Simulation summary

| formula | system | method | remark | Gibbs energy barrier at 80 °C (largest rise from the reactants or any minimum reached first) [kJ/mol] | log10 of the Eyring rate per bond in s⁻¹ (80 °C, in pure water) | Gibbs energy barrier at 160 °C (largest rise from the reactants or any minimum reached first) [kJ/mol] | log10 of the Eyring rate per bond in s⁻¹ (160 °C, in pure water) |
|---|---|---|---|---|---|---|---|
| hydrolysis of the Si–Ge bond in the SiGe cluster model SiH2(GeH3)-GeH3 by H2O in aqueous solution | no further explicit waters, etchant at 1 mol/L, direct path with no adduct | ωB97M-V/SMD//B3LYP-D4 | this method missed its lab check; the change with temperature is unreliable; ωB97M-V's barriers for Ge and SiGe are far above those from measured etch rates | 165.9 | -11.7 | 172.8 | -7.9 |